Simulation summary

a Pbcn Hf0.5Zr0.5O2 (010) slab in vacuum (6 cation layers) (hkl relative to a 4.9 Å × 5.7 Å × 5.2 Å cell, alternating Hf and Zr cation planes, unpassivated) was studied in r2SCAN on r2SCAN+rVV10 geometries (remark: not checked against measurements; it may have no barrier to the lower form; only metastable), where its E_surf (mean of both faces) equals 1.42 J/m², its E − E(bulk monoclinic P21/c) equals 489.1 meV per cation and its absolute vacuum-level difference between the two surfaces equals 0.32 eV.